Computed values

We ran one-shot HSE06 on r2SCAN+rVV10 orbitals and geometries on a Pca2_1 HfO2 (101) slab in vacuum (8 cation layers) (polarization along c, HF adsorbed on both sides, 1 per side per 36 Å² surface cell) (remark: not checked against measurements; includes the effect of the field from its faces' net charge) and found that its surface excess energy per unit area relative to the parent crystal and gaseous HF at 0 K, averaged over both sides is 0.654 J/m^2, its E_form from bulk monoclinic P21/c and free molecular HF at 0 K is 257.6 meV per cation and its average adsorption energy E_ads per HF molecule, referenced to the clean slab (negative if favourable) is -2.901 eV. When a Pca2_1 ZrO2 (100) slab in vacuum (6 cation layers) (polar axis ∥ c, uncapped, with in-plane lattice relaxation, areas quoted as cut) is calculated with HSE06 on r2SCAN+rVV10 geometries (remark: not checked against measurements; the film left that phase as it relaxed, and what it became depends on the search), the surface excess energy per unit area relative to the parent crystal, averaged over both sides is 0.970 J/m^2, the total energy relative to the bulk m-phase (P21/c) is 322.3 meV per cation and the magnitude of the vacuum potential step across the slab is 0.00 eV.